Simulation summary

a-In-Ga-O (cation ratio In:Ga = 2:1), Ga atom (bonded to 4 O; to 5 O without the defect; 3.01 Å from the defect) at an O vacancy holding two H (charge +2; as one H on metal and a hydroxyl; the missing O was bonded to 2 In and 2 Ga; nearest metals Ga at 1.9 Å, In at 2.2 Å, In at 2.3 Å, Ga at 3.3 Å and Ga at 3.5 Å)
functional: HSE06 on r2SCAN geometries
remark: such values missed their lab check; a learned potential made the glass
quadrupole coupling C_Q of ⁷¹Ga: -15.5 MHz

SiGe (F-43m) with Mg on 3.12% of the Si sites (7.3×10²⁰ cm⁻³), ordered alloy, periodic array of neutral dopants, at the undoped r2SCAN lattice, no spin-orbit coupling
functional: HSE06 on r2SCAN geometries
remark: not checked against measurements; its carriers are neither clearly free nor bound
energy of the conduction valley at L relative to the band edge (undoped host): 0.427 eV
change on doping in the energy of the conduction valley at L relative to the band edge: 0.021 eV

SiH3Cl(ads) → SiH2Cl(ads) + H(ads) on Si-terminated CoSi2(111), acac-precovered at 3.4 nm⁻², 1.49 nm² cell, acac: acetylacetonate
functional: RPBE//rev-vdW-DF2
remark: the layer has a lower arrangement that the search missed; a lower path, on which other bonds change too, may exist; a lower path may have been missed; DFT didn't follow the whole path
energy of the transition state relative to the gas-phase reactant: 2.11 eV

[Ce(CHO2)(H2O)7]2+ cation in aqueous media, dodecahedral, doublet, ligand bound by 1 carboxyl O; ligand, in any protonation state: formate
functional: ωB97M-V/SMD//B3LYP-D4 with 12 explicit outer waters
total intrinsic atomic orbital charge on the outer waters: 0.55 e

Ru2Al3 (space group I4/mmm), Br_i, Br2 partial pressure of 1 bar, provided no compound precipitates
functional: RPBE on rescaled r2SCAN geometries
remark: not checked against measurements; the small cell strains the interstitial, raising its energy
log10 of the solubility in Br atoms per host atom (100 °C): -89.7
log10 of the solubility in Br atoms per host atom (400 °C): -52.2
log10 of the solubility in Br atoms per host atom (800 °C): -34.8

H2_ad → 2 H_ad on Ru(0001) with a preadsorbed Cl layer of 6.9 atoms nm⁻², 1.02 nm² surface supercell
functional: harmonic transition-state theory on rev-vdW-DF2
remark: this method missed its lab check on clean surfaces' barriers; any barrier to entering the layer is left out
log10 of the reaction probability per collision from the gas (300 °C, if the layer doesn't block it): -1.8

Er-doped polar orthorhombic Hf0.5Zr0.5O2 (Pca2₁) with Er on 6.25% of cation sites and charge-compensating vacancies on 1.56% of O sites, epitaxially strained to the (001) plane of the polar phase at +2% biaxial strain, in its own lowest-energy orientation, single Hf15Zr15Er2O63 SQS
functional: r2SCAN meta-GGA
remark: not checked against measurements
shortest edge of the pseudocubic cell: 5.011 Å
middle edge of the pseudocubic cell: 5.167 Å
longest edge of the pseudocubic cell: 5.382 Å

HfZrO4 (space group Pc), C on O's site next to Sr on Hf's site, polar orthorhombic phase, Hf and Zr in alternate (001) planes, charge -2, on the O site with 2 Hf at 2.12 to 2.24 Å and 2 Zr at 2.15 to 2.26 Å
functional: r2SCAN meta-GGA
remark: such values missed their lab check, which had only other elements
initial-state Zr 3d binding-energy shift from the perfect crystal (one atom 2.6 Å from the defect's centre): -1.24 eV
initial-state Zr 3d binding-energy shift from the perfect crystal (one atom 2.8 Å from the defect's centre): -0.61 eV

the reaction Ir(Me-amd)(CO)2* → Ir(CO)2* + Me-amd* on Ir(111) precovered with 5.6 CO per nm², 1.61 nm² cell, Me-amd: N,N'-dimethylacetamidinate
functional: RPBE//rev-vdW-DF2
remark: a lower path may have been missed; DFT didn't follow the whole path; the reactant is unbound in this method, so this means little
activation barrier from the adsorbed reactant: 1.14 eV

pristine GaN(10-10), F atom (bonded to N of the surface) of reacted SF6 (split into F3S (on N), F (on N) and 2 × F (on Ga)), areal coverage of 1.01 per square nanometer
functional: r2SCAN ΔSCF on r2SCAN+rVV10 geometries
remark: not checked against measurements; other products may be lower; less sure, as electrons probably drifted into a level that the hole pulls down
core-level F 1s binding-energy shift (relative to F bonded to S in gaseous SF6): -4.28 eV
final-state (screening) part of the F 1s shift (relative to F bonded to S in gaseous SF6): -3.18 eV

w-aluminum nitride, Hf_Al–v_Al pair, -1 charge state, S = 1/2, symmetry close to C1
functional: PBEsol on HSE06 geometries
net spin on all the Al atoms: 0.03 electrons
net spin on all the Hf atoms: 0.00 electrons
net spin on all the N atoms: 0.97 electrons

lone zirconium atom on a free-standing one-layer 1T-ZrS2 membrane with one missing S atom in the top face
functional: rev-vdW-DF2 on r2SCAN+rVV10 geometries
remark: not checked against measurements
barrier to pass through the sheet from its deepest site: 2.11 eV

TaB2 (space group P6/mmm), Ga on B's site
functional: PBEsol on r2SCAN geometries
remark: not checked against measurements
solution energy (against bulk Ga and bulk B): 3.91 eV

paraguanajuatite (bismuth selenide), As_Se, substitutional on Wyckoff letter c (multiplicity 6), bismuth coordination number 3, mean neighbour distance 2.85 Å
functional: r2SCAN+rVV10
Bader charge of the As atom (defect charge +5): 0.53 e
Bader charge of the As atom (defect charge -1): -0.48 e

clean (111) surface of rhodium, Cu atom (in C5H7CuO2; bonded to 2 O, and to 3 Rh of the surface) of the adsorbed product of the step Cu(acac)2 → Cu(acac)* + acac*, areal coverage of 1.01 per square nanometer
functional: RPBE ΔSCF on r2SCAN+rVV10 geometries
remark: not checked against measurements; the product may have lower forms; less sure for a transition metal in a compound
core-level Cu 2p3/2 binding-energy shift (relative to Cu bonded to 2 O and 2 C in gaseous Cu(hfac)(vtms), after adding the adsorbate-free surface's work function): -3.01 eV

amorphous indium gallium zinc oxide with an atomic ratio of In:Ga:Zn = 1:4:1, Zn atom (neighbours O at 1.88, 1.97, 2.01 and 2.09 Å; nearest metal Zn at 2.83 Å), defect-free, melt-quenched sample 4
functional: r2SCAN ΔSCF
remark: not checked against measurements; a learned potential made the glass
core-level Zn 2p binding-energy shift (relative to its element's mean in the defect-free film): -0.10 eV

BaTiO3-based perovskite alloy with 4 Sr on the Ba sublattice and 4 Zr on the Ti sublattice per 8 formula units, stress-free P1 structure, one SQS configuration, axes of the pseudocubic cell with a ≤ b ≤ c
functional: DFT (PBEsol)
remark: not checked against measurements; includes local shifts around the defects
mean polar displacement of Ti along a: 0.065 Å
mean polar displacement of Ti along b: 0.071 Å
mean polar displacement of Ti along c: 0.124 Å

PtAl (space group P213), free-standing 1.22 nm thick (100) film, 10 atomic layers, both faces Al/Pt-terminated and cut 0.92 Å above the next Al/Pt layer, with 4.2 H atoms/nm² adsorbed in an ordered layer on the top face, 300 K, current along the more conductive in-plane <100> axis
functional: PBEsol on rescaled r2SCAN geometries
remark: not checked against measurements
ballistic conductance per width: 4.88 G₀/nm
ballistic conductance per cross-sectional area: 0.311 ×10¹⁵ S/m²
ratio to the bulk's ballistic conductance per area: 1.49
ratio to the bulk's conductivity (at the same constant relaxation time): 1.41
ratio to the clean film's ballistic conductance (along the same crystal direction): 0.975

β-Ga2O3 (space group C2/m), In on Ga's site next to Mg on Ga's site, charge 0, spin 1/2, on the Ga site with 6 O at a mean 2.00 Å and the Ga site with 6 O at a mean 2.00 Å, about C1 symmetry, nucleus: O with 2 Ga at 1.80 to 1.82 Å and 1 Mg at 1.97 Å, 2.87 Å from the atom with the most spin
functional: r2SCAN on HSE06 geometries
quadrupole coupling eQVzz/h of ¹⁷O: 4.76 MHz
net spin on the atom (in its Voronoi cell): 0.061 electrons

rock salt magnesium oxide, S_i, most stable configuration on the diffusion path
functional: HSE06 hybrid DFT
remark: a rival form or path lies close; not checked against measurements
relaxation volume (charge +2, Fermi level at the valence band top): 30.0 Å³
relaxation volume (charge +2, Fermi level at the conduction band bottom): 50.7 Å³

amorphous Ga-Zn oxide (Ga:Zn = 1:5), O atom (bonded to 4 Zn; 3.70 Å from the defect) at an O vacancy holding two H (charge +2; as one H on metal and a hydroxyl; the missing O was bonded to 2 Ga and 1 Zn; nearest metals Ga at 1.7 Å, Zn at 2.0 Å, Ga at 2.9 Å, Zn at 3.0 Å and Ga at 3.3 Å)
functional: r2SCAN meta-GGA
remark: such values missed their lab check; a learned potential made the glass; the sign means little, as η is near 1
quadrupole coupling C_Q of ¹⁷O: -3.64 MHz
field-gradient asymmetry η: 0.94

(2×1)-reconstructed Si(100) surface with each dimer atom capped by a single H, band of the skeletal bend at C bonded to three C and N (mixed with the rock of CH3 bonded to C; skeletal bend at Mo bonded to three N and Si; the higher in wavenumber of 2 such; one mode per cell) at the reacting site after the step Si-H* + Mo(NtBu)2(NMe2)2 → Si-Mo(NtBu)2(NMe2)* + HNMe2, 1.2 nm² supercell
functional: r2SCAN+rVV10
remark: not checked against measurements; the product may have lower forms
infrared intensity (per cell, field normal to the surface): 0.0 km/mol

tungsten (W) (space group Im-3m), Pd randomly substituted for W, N_defects/N_sites = 3.0/100
functional: DFT (PBEsol)
density: 19.4 g/cm³
volume change from the perfect crystal with as many sites (uncertain by 0.5 points or more): -0.2 %

Ba-doped polar orthorhombic Hf0.5Zr0.5O2 (Pca2₁) with Ba on 3.12% of cation sites and charge-compensating vacancies on 1.56% of O sites, epitaxially strained to the (111) plane of the polar phase at +3% biaxial strain, in its own lowest-energy orientation, single Zr16Hf15BaO63 SQS
functional: DFT (PBEsol)
remark: not checked against measurements
energy relative to the polar Pca21 film: 0.0 meV per formula unit

aqueous oxidation of the Ge-Si bond of Ge(OH)2-Si on an edge of a ten-atom cage cut from silicon and capped with H, as on a (100) face, with Si elsewhere (a cluster model of SiGe) by H2O2, with 3 extra water molecules treated explicitly, 1 mol L⁻¹ etchant, oxidation via a multistep mechanism
functional: ωB97M-V/SMD//B3LYP-D4
remark: this method missed its lab check
Gibbs energy of the reactant complex relative to the separated reactants (25 °C): 14.2 kJ/mol
Gibbs energy of the first transition state relative to the separated reactants (Si-O forms and 2 H transfers, 25 °C): 81.3 kJ/mol
Gibbs energy of the first intermediate relative to the separated reactants (with the bond whole, 25 °C): 57.6 kJ/mol
Gibbs energy of the second intermediate relative to the separated reactants (with the bond broken and nothing in its place, 25 °C): 42.9 kJ/mol
Gibbs energy of the third transition state relative to the separated reactants (Ge-O forms, O-O breaks and 2 H transfers, 25 °C): 84.6 kJ/mol
Gibbs energy of the product complex relative to the separated reactants (25 °C): -420.4 kJ/mol

bilayer MgBr2 (antiparallel, midway between AbC AcB and AbC BaC), atomic planes listed from the bottom, A/B/C for anions and a/b/c for cations
functional: optB86b-vdW
remark: not checked against measurements; sensitive to the choice of valence shells
energy relative to AbC AcB stacking: 11.17 meV per unit cell
interlayer spacing between the facing atomic planes: 3.362 Å

elementary step CH3CH(CH3)NCCH3* + * → CH3C(CH3)NCCH3* + H* on Ni2Al3(10-11) with Al termination
functional: RPBE//rev-vdW-DF2
remark: not checked against measurements
reaction energy (each species adsorbed separately): 0.21 eV

Hf(cyclo[CCHCHCHCH])Cp(NH)Cl adsorbed on Hf/N-terminated HfN(100)
functional: rev-vdW-DF2
Hf-Cl bond length within the adsorbate: 2.60 Å
Hf-N bond length within the adsorbate: 2.01 Å

amorphous SiOCN with 11% H (modelled as Si40O40N18C10H14), reaction Si-C + CH3OH → Si-OCH3 + H-C of one molecule with one Si-C bond, at one 1.91 Å bond picked for a low transition state, with the attacked Si bonded to 1 O and 3 C, and the leaving C to 4 Si at angles of 106°, 107° and 122° to the bond
functional: rev-vdW-DF2 on r2SCAN+rVV10 geometries
remark: barely checked against measurements; the glass is a bond-switching model; probably about 0.2 eV too low, to judge by coupled cluster on molecules
transition-state energy (relative to the free gas and the empty glass): 1.20 eV
activation barrier (from the molecule's lowest state beside the bond): 1.74 eV

initially bare Al(110), then modified (added Br: 4.4 per nm²), recoil ejection of Br from the surface, kick along the outward normal to the Br atom, which has 1 Br-Al bond to the surface and is outermost, 0.90 nm² cell at 0 K
functional: r2SCAN molecular dynamics
remark: this method missed its lab check on differences between elements' cohesive energies; from the kinematics of one elastic head-on hit from behind, so not a sputtering threshold
minimum He ion energy to give the threshold recoil: 20.7 eV
minimum Ne ion energy to give the threshold recoil: 5.85 eV
minimum Ar ion energy to give the threshold recoil: 4.24 eV
minimum Kr ion energy to give the threshold recoil: 3.77 eV
minimum Xe ion energy to give the threshold recoil: 4.01 eV
minimum electron energy to give the threshold recoil: 123 keV

galena (PbS) (space group Fm-3m), interstitial Ru
functional: r2SCAN+rVV10
remark: this charge state isn't settled
Bader charge of the Ru atom (defect charge +2): 0.36 e
Bader charge of the Ru atom (defect charge 0): 0.17 e

abstraction Al(C2H5)3(g) + CF3(g) → Al(CH3CH)(C2H5)2(g) + CHF3(g)
functional: ωB97M-V//ωB97X-D3(BJ)
reaction enthalpy at 298 K: -59.3 kJ/mol
Gibbs energy of reaction at 100 °C and 1 bar: -61.3 kJ/mol
Gibbs energy of reaction at 200 °C and 1 bar: -61.9 kJ/mol
Gibbs energy of reaction at 300 °C and 1 bar: -62.6 kJ/mol
Gibbs energy of reaction at 400 °C and 1 bar: -63.2 kJ/mol